First-principles data

α-cristobalite SiO2(101) with 4.9 single silanols per nm², surface O atom (bonded to H and Si, and to Ta of the adsorbate; donating an H bond to O; 0.2 Å below the adsorbate-free surface's top heavy atom) beside intact adsorbed TaCl5, coverage 0.61 per nm² | r2SCAN ΔSCF on r2SCAN+rVV10 geometries (remark: its lab check passed, but had no case like this) | core-level O 1s binding energy (from the vacuum level of the adsorbate-free surface, calibrated to one measured line) 539.20 eV | core-level O 1s binding-energy shift (relative to the substrate's own line) 1.23 eV | initial-state part of the O 1s shift (relative to the substrate's own line) 1.41 eV | final-state (screening) part of the O 1s shift (relative to the substrate's own line) -0.18 eV
bare a-InGaZnO4, surface O atom (bonded to Ga and In, and to In of the adsorbate; 0.8 Å below the adsorbate-free surface's top heavy atom; one of 2 alike) beside reacted InEt3 (split into C4H10In (on O) and C2H5 (on In)), adsorption density 0.86 nm⁻² | HSE06 ΔSCF on r2SCAN+rVV10 geometries (remark: its lab check passed, but had no case like this; one small patch, and a learned potential made the glass; other products may be lower) | core-level O 1s binding energy (from the vacuum level of the adsorbate-free surface, calibrated to one measured line) 536.01 eV | core-level O 1s binding-energy shift (relative to the substrate's own line) -0.04 eV
a-HfO2 (6.7 OH/nm²), surface O atom (bonded to H and Hf, and to Hf of the adsorbate; level with the adsorbate-free surface's top heavy atom; one of 2 alike) beside intact adsorbed HfCl4, adsorption density 0.84 nm⁻² | PBEsol ΔSCF on r2SCAN+rVV10 geometries (remark: its lab check passed, but had no case like this; one small patch, and a learned potential made the glass) | core-level O 1s binding energy (from the vacuum level of the adsorbate-free surface, calibrated to one measured line) 536.55 eV | core-level O 1s binding-energy shift (relative to the substrate's own line) 2.03 eV
a-Al2O3 (7.2 OH/nm²), surface O atom (bonded to H and 2 Al, and to Hf of the adsorbate; donating an H bond to O; 1.4 Å below the adsorbate-free surface's top heavy atom) beside intact adsorbed HfF4, adsorption density 0.90 nm⁻² | r2SCAN ΔSCF on r2SCAN+rVV10 geometries (remark: its lab check passed, but had no case like this; one small patch, and a learned potential made the glass; the surface is metastable, as it has a lower form; a bond of the surface opens) | core-level O 1s binding energy (from the vacuum level of the adsorbate-free surface, calibrated to one measured line) 537.32 eV | core-level O 1s binding-energy shift (relative to the substrate's own line) 1.28 eV | initial-state part of the O 1s shift (relative to the substrate's own line) 0.75 eV | final-state (screening) part of the O 1s shift (relative to the substrate's own line) 0.53 eV
4H-SiC(0001), with one OH on each top Si atom, surface O atom (bonded to H, and to O of the adsorbate; accepting an H bond from O, donating an H bond to O; 0.9 Å above the adsorbate-free surface's top heavy atom) beside reacted atomic O (turned into HO2 (with OH from the slab, on Si)), coverage 1.02 per nm² | PBEsol ΔSCF on r2SCAN+rVV10 geometries (remark: an idealized termination; other products may be lower; less sure, as electrons probably drifted into a level that the hole pulls down) | core-level O 1s binding energy (from the vacuum level of the adsorbate-free surface, calibrated to one measured line) 537.99 eV